Calculated properties

Task: estimate the DFT (r2SCAN) result for a (110)-oriented Ti$_3$Pd$_2$ surface [P4/mmm, no. 123] (thickness t = 6.0 Å).
Answer: nearest-neighbor distance averaged over all atoms 2.714 angstrom, separation of the film's two opposite outermost atomic planes 4.128 angstrom and shortest interatomic distance d$_{min}$ 2.660 angstrom

Task: estimate the DFT (PBEsol) result for the (100) surface of CeCoGe [P4/nmm] (4.1 Å film) (remark: doubtful).
Answer: nearest-neighbor distance averaged over all atoms 2.176 angstrom and shortest interatomic distance d$_{min}$ 2.092 angstrom

Task: estimate the DFT (PBEsol) result for a (101)-oriented Zr$_5$MnSb$_2$ surface [I4/mcm, no. 140] (thickness t = 12.2 Å).
Answer: nearest-neighbor distance averaged over all atoms 2.692 angstrom, separation of the film's two opposite outermost atomic planes 10.87 angstrom and shortest interatomic distance d$_{min}$ 2.208 angstrom

Task: estimate the DFT (PBEsol) result for a (100)-oriented BaCo$_2$Ge$_2$ surface [I4/mmm, no. 139] (thickness t = 4.0 Å).
Answer: nearest-neighbor distance averaged over all atoms 2.415 angstrom, separation of the film's two opposite outermost atomic planes 3.346 angstrom and shortest interatomic distance d$_{min}$ 2.244 angstrom

Q: What does DFT (r2SCAN) give for the (101) surface of Y5PtZn4 [P4/mmm] (3.5 Å film)?
A: The nearest-neighbor distance averaged over all atoms is 2.816 angstrom, the separation of the film's two opposite outermost atomic planes is 2.983 angstrom and the shortest interatomic distance d$_{min}$ is 2.680 angstrom.

Task: estimate the hybrid DFT (HSE06) result for the (11-20) surface of KNaCd2Sb2 [P-3m1] (7.2 Å film).
Answer: nearest-neighbor distance averaged over all atoms 3.013 angstrom, separation of the film's two opposite outermost atomic planes 5.262 angstrom and shortest interatomic distance d$_{min}$ 2.816 angstrom

Task: estimate the hybrid DFT (HSE06) result for a (11$\bar{2}$0)-oriented FrLuS$_2$ surface [P6$_3$/mmc, no. 194] (thickness t = 4.0 Å).
Answer: nearest-neighbor distance averaged over all atoms 2.816 angstrom, separation of the film's two opposite outermost atomic planes 3.038 angstrom and shortest interatomic distance d$_{min}$ 2.559 angstrom

Q: What does DFT (r2SCAN) give for a (001)-oriented Mg$_2$IrZn$_2$ surface [C2/c, no. 15] (thickness t = 9.9 Å)?
A: The nearest-neighbor distance averaged over all atoms is 2.595 angstrom, the separation of the film's two opposite outermost atomic planes is 8.696 angstrom and the shortest interatomic distance d$_{min}$ is 2.462 angstrom.